Within PET-MAD-S 1.6 (machine-learned potential), In8Pb2AsP3 (Pm) (remark: without LO-TO splitting) is found to have a top zone-centre optical mode of 250 cm-1.
Within rVV10, MnGeBr<sub>4</sub> (#12) (remark: without LO-TO splitting) is found to have a top zone-centre optical mode of 189 cm-1.
CoRu2Pd (P4/mmm) was studied in MACE-MPA-0 (machine-learned potential) (remark: without LO-TO splitting), where its top zone-centre optical mode equals 196 cm-1.
MnHf<sub>2</sub> (#139) was studied in PET-OMat-S (machine-learned potential) (remark: without LO-TO splitting), where its top zone-centre optical mode equals 188 cm-1.